DFT results

When a Co-on-Cu substitution in cubic MgPtCuIn (F-43m) (1/8 substitution) is calculated with r2SCAN+rVV10, the density of states within about 0.4 eV of the Fermi level is 0.310 states/eV per atom, the spin polarisation near the Fermi level is -4.19 %, the net spin moment of the cell is 1.627 μB and the largest spin moment on one atom is 1.755 μB.
When neutral interstitial Ir in tetragonal Y2IrRh3Ge4 (P-4m2) (cell size N_atoms = 30) is calculated with LDA, the density of states within about 0.4 eV of the Fermi level is 0.451 states/eV per atom.
When monoclinic ZrRuSi (Cc) is calculated with r2SCAN+SOC, the density of states within about 0.4 eV of the Fermi level is 0.378 states/eV per atom.
We ran HSE06 on tetragonal Co6HfZr2Si6 (I4/mmm) and found that its density of states within about 0.4 eV of the Fermi level is 0.293 states/eV per atom.
We ran OFR2 on neutral interstitial O in monoclinic Ag10In3SnSb2 (Pm) (cell size N_atoms = 32) and found that its density of states within about 0.4 eV of the Fermi level is 0.304 states/eV per atom.
When Ni substituting for Pd (site 3 of 5) in MnPd14Au (P4/mmm) (1 in 28) is calculated with HSE12s, the density of states within about 0.4 eV of the Fermi level is 0.410 states/eV per atom, the spin polarisation near the Fermi level is -55.29 %, the net spin moment of the cell is 19.73 μB and the largest spin moment on one atom is 4.581 μB.
We ran r2SCAN on L12 HfIr3 (remark: doubtful) and found that its density of states within about 0.4 eV of the Fermi level is 0.676 states/eV per atom.
We ran vdW-DF3-opt2 on monoclinic Ge7Si2C3 (Cm) and found that its density of states within about 0.4 eV of the Fermi level is 0.065 states/eV per atom.
When a Ba-on-La substitution in hexagonal LaRh3Ga2 (P6/mmm) (1/6 substitution) is calculated with r2SCAN, the density of states within about 0.4 eV of the Fermi level is 0.473 states/eV per atom.
When Sc15Mo3N16F2 (P1) (far pair) is calculated with LDA, the density of states within about 0.4 eV of the Fermi level is 0.310 states/eV per atom.
We ran HSE12s on an In-on-Pd substitution in monoclinic MgPt5Pd2 (C2/m) (1/8 substitution) and found that its density of states within about 0.4 eV of the Fermi level is 0.600 states/eV per atom.
When orthorhombic NaLiRa2Ag2As4 (C222) is calculated with HSE06, the density of states within about 0.4 eV of the Fermi level is 0.080 states/eV per atom and the energy of mixing from LiRaAgAs2 and NaRaAgAs2 in the I-4m2 structure is 0.247 meV/atom.
When MoIr2Rh4Ga (P4/mmm) is calculated with OFR2, the density of states within about 0.4 eV of the Fermi level is 0.678 states/eV per atom and the energy of mixing from MoRh6Ga and MoIr6Ga in the P4/mmm structure is -1.583 meV/atom.
When orthorhombic CaHf2Ir2 (Fmmm) is calculated with HSE06, the density of states within about 0.4 eV of the Fermi level is 0.482 states/eV per atom.
When a neutral C interstitial in SrAl (Cmcm) (32-atom cell) is calculated with HSE06, the density of states within about 0.4 eV of the Fermi level is 0.549 states/eV per atom.
We ran rVV10 on neutral interstitial H in hexagonal NbCuSe2 (P6_3mc) (cell size N_atoms = 32) and found that its density of states within about 0.4 eV of the Fermi level is 0.264 states/eV per atom.
We ran r2SCAN on a Sn-on-Ir substitution in tetragonal YIrAsO (P4/nmm) (1/8 substitution) and found that its density of states within about 0.4 eV of the Fermi level is 0.254 states/eV per atom.
We ran PBEsol on a Mg-on-Hg substitution in tetragonal RhHg2 (P4/mmm) (1/16 substitution) and found that its density of states within about 0.4 eV of the Fermi level is 0.413 states/eV per atom.
We ran r2SCAN on a Ru-on-Fe substitution in rhombohedral Mn3FeSi4 (R3) (1/4 substitution) and found that its density of states within about 0.4 eV of the Fermi level is 0.408 states/eV per atom, its spin polarisation near the Fermi level is -41.15 %, its net spin moment of the cell is 28.74 μB and its largest spin moment on one atom is 2.367 μB.
We ran r2SCAN+D3(BJ)-ATM on a neutral Mg antisite on the Ag site (8-fold site) in rhombohedral Mg3Ag4Al (R-3m) (cell size N_atoms = 32) and found that its density of states within about 0.4 eV of the Fermi level is 0.240 states/eV per atom.
We ran r2SCAN on a Gd-on-Sr substitution in infinite-layer SrCuO2 (1/8 substitution) and found that its density of states within about 0.4 eV of the Fermi level is 0.156 states/eV per atom, its spin polarisation near the Fermi level is 0.13 %, its net spin moment of the cell is 7 μB and its largest spin moment on one atom is 6.945 μB.
When monoclinic Ti2CoIrRh2 (P2/c) is calculated with PBEsol, the density of states within about 0.4 eV of the Fermi level is 0.826 states/eV per atom and the energy of mixing from TiIrRh and TiCoRh in the P2/c structure is -10.79 meV/atom.
When Hf4NiPtSi6 (Fmm2) is calculated with HSE06, the density of states within about 0.4 eV of the Fermi level is 0.204 states/eV per atom.
When tetragonal Ba9Ga4 (I4/m) is calculated with BEEF-vdW, the density of states within about 0.4 eV of the Fermi level is 1.164 states/eV per atom.
We ran r2SCAN on a Ru-on-Rh substitution (4-fold site) in tetragonal Sr2Rh3AgSb4 (P-4m2) (8.33% Ru substitution) and found that its density of states within about 0.4 eV of the Fermi level is 0.531 states/eV per atom.
When a Hf-on-La substitution in tetragonal La2Cu3Ga4Al (P-4m2) (1/8 substitution) is calculated with BEEF-vdW, the density of states within about 0.4 eV of the Fermi level is 0.456 states/eV per atom.
When a Bi-on-Ag substitution in tetragonal Co2AgS4 (I4_1/amd) (1/4 substitution) is calculated with AM05, the density of states within about 0.4 eV of the Fermi level is 0.432 states/eV per atom.
When a Ga-on-Ge substitution (next to 1 C) in triclinic Ge2Si3C5 (P1) (1/8 substitution) is calculated with GFN1-xTB (tight binding), the density of states within about 0.4 eV of the Fermi level is 0.113 states/eV per atom.
When a neutral Zn monovacancy in hexagonal LaZnSi (P6_3/mmc) (cell size N_atoms = 24) is calculated with HSE06, the density of states within about 0.4 eV of the Fermi level is 0.521 states/eV per atom.
We ran PBEsol on a Ni-on-Cr substitution in tetragonal HfCrAl6 (P4/mmm) (1/4 substitution) and found that its density of states within about 0.4 eV of the Fermi level is 0.377 states/eV per atom, its spin polarisation near the Fermi level is -3.82 %, its net spin moment of the cell is 4.613 μB and its largest spin moment on one atom is 1.961 μB.
We ran LDA on a Ge-on-Ga substitution (next to 1 P and 3 Sb) in trigonal Ga3PSb2 (P3m1) (8.33% Ge substitution) and found that its density of states within about 0.4 eV of the Fermi level is 0.181 states/eV per atom.
When a neutral Au antisite on the Bi site in orthorhombic InAu2Bi (Pmmn) (cell size N_atoms = 32) is calculated with r2SCAN+rVV10, the density of states within about 0.4 eV of the Fermi level is 0.369 states/eV per atom.